## amorphous InGaZnO4 of low density (5.53 g/cm³), Zn atom (neighbours O at 1.89, 1.93, 1.94 and 2.19 Å; nearest metal Ga at 2.77 Å; 2.83 Å from the defect) at an O vacancy (charge +2; the missing O was bonded to 1 In, 2 Ga and 1 Zn; nearest metals Ga at 2.1 Å, Ga at 2.2 Å, In at 2.5 Å, Zn at 2.8 Å and Ga at 3.7 Å)
LAK on r2SCAN geometries results
remark: such values missed their lab check; a learned potential made the glass
QCC C_Q for Zn-67: 33.2 MHz
EFG tensor asymmetry: 0.46